Calculated properties

crystal, symmetry, case, theory, remark, result
Ga₂Ag₂SSe₃, No. 1, -, HSE06, -, theoretical E_gap 1.67 eV
Ag₂BeGeTe₃S, No. 1, on the lattice of BeAg2SnTe3S, r2SCAN, -, energy at which optical absorption first reaches 10 per micrometre 1.359 eV; reflectance at 589 nm 25.05 %; refractive index at 589 nm 2.647; extinction coefficient k at 589 nm 0.908; refractive index at 193 nm 1.662; extinction coefficient k at 193 nm 1.926
Cu₂InLaCa₂Se₆, No. 6, -, SevenNet-l3i5 (machine-learned potential), without LO-TO splitting, maximum zone-center phonon frequency (no LO-TO splitting) 186 cm^-1
Sn3Cd3Se5Te, P3m1, -, PBEsol, -, theoretical E_gap 0.00 eV